PBEsol ΔSCF on r2SCAN+rVV10 geometries predicts that a surface Zn atom (bonded to 3 O, and to C of the adsorbate; 1.6 Å below the adsorbate-free surface's top heavy atom) beside intact adsorbed GaMe3 on bare amorphous InGaZnO4 (coverage 0.86 per nm²) (remark: its lab check passed, but had no case like this; one small patch, and a learned potential made the glass; at best metastable, as a reacted form is lower) has a zinc 2p3/2 core-electron binding energy shift (ΔCEBE) from the same level in the substrate of 0.31 eV.
PBEsol ΔSCF on r2SCAN+rVV10 geometries gives a surface Zn atom (bonded to 3 O, and to O of the adsorbate; 1.3 Å below the adsorbate-free surface's top heavy atom) beside intact adsorbed EtOH on hydroxylated wurtzite ZnO(0001), with 5.6 bridging OH per nm² (coverage 0.92 per nm²) (remark: the slab has an unscreened polarization field; the slab's own field lowers the top's lines by roughly 0.2 eV against the substrate's; at best metastable, as a reacted form is lower; a bond of the surface opens) a zinc 2p3/2 core-electron binding energy shift (ΔCEBE) from the same level in the substrate of 0.40 eV.